Simulation summary

formula & case & method & remark & Zn 2p core-level shift (CLS) from the mean Zn binding energy in the pristine film [eV] \\
\hline
amorphous InGaZnO4 quenched at 3 K/ps & Zn atom (neighbours O at 1.80, 1.85 and 1.99 Å; nearest metal Zn at 2.85 Å; 2.4 Å from the defect) at an O vacancy (charge +2; the missing O was bonded to 2 In, 1 Ga and 1 Zn; nearest metals In at 2.3 Å, Zn at 2.4 Å, In at 2.4 Å, Ga at 2.7 Å and Zn at 3.2 Å) & HSE06 ΔSCF on r²SCAN geometries & not checked against measurements; a learned potential made the glass; without the cell's charged background, about 0.2 eV higher per unit of positive charge & 1.14 \\